Computed values

- YSr₂Ba in P4/mmm: MACE-MPA-0 (machine-learned potential) shear modulus (Hill average) 6.84 GPa, Young's modulus (Hill average) 18.05 GPa, elastic constant C11 27.25 GPa, elastic constant C12 8.82 GPa, elastic constant C13 15.65 GPa, elastic constant C33 17.33 GPa
- Ir5RhSi4 in C2/m: HSE06 (remark: without LO-TO splitting) highest zone-center phonon 474 cm-1
- WNbSSe₃ in P3m1: HSE06+D3(BJ) volume 19 Å³/atom
- AgAuZrMg in F-43m: EAM (force field) bulk modulus 116 GPa